B₅P₃BiSb [No. 160]; AM05; calculated E_gap 0.0 eV
ordered Cd₀.₅Zn₀.₅S [No. 156]; WC; calculated Eg (direct) 1.226 eV
HfCo₂Sc [No. 225]; HSE03; net spin moment 0.3 Bohr magnetons per atom
Sc₃Si [No. 194]; MVS; calculated E_gap 0.0 eV
Pb₂Ge₂STe₃ [No. 160]; DFT-LDA; frequency of the lowest Γ-point optical mode (negative values denote imaginary frequencies) 38.52 cm^-1
MgTiRu2 [P4/mmm]; optB88-vdW (remark: doubtful: it includes the strain energy of another functional's geometry); E_f -0.4 eV/atom
TaRuCu [I4mm]; r2SCAN-L; volume per atom 15 Å³ per atom
ZrSc₂MgO₆ [No. 146]; SevenNet-0 (machine-learned potential); volume per atom 12 Å³ per atom